First-principles data

Q: What does r²SCAN on r²SCAN+rVV10 geometries give for a surface Ti atom (bonded to 5 N, and to F of the adsorbate; 0.1 Å above the adsorbate-free surface's top heavy atom; one of 2 alike) beside reacted octafluorocyclobutane (split into C4F6 (on Ti) and 2 × F (on Ti)) on bare, unpassivated (100) TiN (at a coverage of 0.86/nm²) (remark: other products may be lower)?
A: The ground-state QTAIM charge of Ti is 2.03 e and the atoms-in-molecules (AIM) charge on Ti with the core vacancy present and its charge counted is 1.67 e.

Q: What does r²SCAN on r²SCAN+rVV10 geometries give for a surface Ti atom (bonded to 8 Si, and to Cl of the adsorbate; 0.1 Å above the adsorbate-free surface's top heavy atom; one of 2 alike) beside reacted SiH2Cl2 (split into SiH2 (on Si and Ti) and 2 × Cl (on Ti)) on bare C54-TiSi2(001) (coverage 0.64 per nm²) (remark: the thin slab distorts; the surface is metastable, as it has a lower form; other products may be lower)?
A: The ground-state QTAIM charge of Ti is 1.40 e, the atoms-in-molecules (AIM) charge on Ti with the core vacancy present and its charge counted is 0.99 e and the highest minus lowest initial-state Ti 2p3/2 core-level shift (CLS) among like atoms is 0.10 eV.

Q: What does r2SCAN give for a Ti atom (bonded to 6 N at 1.74 to 2.55 Å; bonded to the added N; 0.3 Å outside the electrode's outer plane) at N on O's site (2.1 Å into the amorphous HfO2 from the electrode's outer plane) in a stack of TiN(001)/a-HfO2/TiN(001) MIM structure with 5.2 added oxygen atoms per nm² (remark: one small model of the interface; the stack has a lower, rebuilt form)?
A: The ground-state QTAIM charge of Ti is 1.94 e.